cubic Y2O3 (#206), (F_O–F_O) defect complex, charge state -1, total spin 1/2, approximate point group C1 by r2SCAN on HSE06 geometries → total spin population on the F atoms 0.00 electrons, total spin population on the O atoms 0.35 electrons, total spin population on the Y atoms 0.65 electrons
MgO, (N_O–F_O) defect complex, charge state +1, total spin 1/2, approximate point group C2 by DFT-HSE06 → total spin population on the F atoms 0.00 electrons, total spin population on the Mg atoms 0.07 electrons, total spin population on the N atoms 0.79 electrons, total spin population on the O atoms 0.15 electrons
ZrHfO4 (#7), (Ti_Hf–F_O) defect complex, polar orthorhombic polymorph, (001) planes occupied alternately by hafnium and zirconium, net charge +2, electron spin 1/2, at the oxygen position averaging 2.11 Å from 1 Hf and 2 Zr, symmetry close to C1 by PBEsol on HSE06 geometries → total spin population on the F atoms 0.00 electrons, total spin population on the Hf atoms 0.00 electrons, total spin population on the O atoms 1.04 electrons, total spin population on the Ti atoms -0.03 electrons, total spin population on the Zr atoms -0.01 electrons
wurtzite GaN (P63mc), F on N's site next to Mg on Ga's site, charge 0, spin 1/2, about C1 symmetry by DD-PBE0 on HSE06 geometries (remark: this charge is never the stable one) → total spin population on the F atoms 0.13 electrons, total spin population on the Ga atoms 0.50 electrons, total spin population on the Mg atoms 0.03 electrons, total spin population on the N atoms 0.35 electrons
baddeleyite (ZrO2), (Y_Zr–F_O) defect complex, net charge -1, electron spin 1/2, host O site with 3 bonds to Zr averaging 2.09 Å, symmetry close to C1 by r2SCAN on HSE06 geometries → total spin population on the F atoms 0.01 electrons, total spin population on the O atoms 0.30 electrons, total spin population on the Y atoms 0.00 electrons, total spin population on the Zr atoms 0.69 electrons
rutile TiO2, (F_O–F_O) defect complex, 0 charge state, S = 1, near-C2 symmetry by DFT-HSE06 → total spin population on the F atoms 0.00 electrons, total spin population on the O atoms 0.09 electrons, total spin population on the Ti atoms 1.91 electrons
ZrSiO4 (I41/amd), F on O's site next to a vacancy of Zr, charge 0, spin 1/2, about C1 symmetry by r2SCAN on HSE06 geometries (remark: this charge is never the stable one) → total spin population on the F atoms 0.00 electrons, total spin population on the O atoms 1.02 electrons, total spin population on the Si atoms -0.01 electrons, total spin population on the Zr atoms -0.01 electrons